DFT results

With RPBE, we obtain for interstitial O at the asymmetric 104° grain boundary (2 -3 5)/(-1 0 -1) in MnP-type NiSi (site ranked 141 of 156 from the most stable by a learned potential, 0.79 solute atoms per nm²) (remark: not checked against measurements; may depend on the cell's size) a segregation energy E_seg referenced to the lowest-energy site in bulk NiSi (negative = favorable) of -0.11 eV.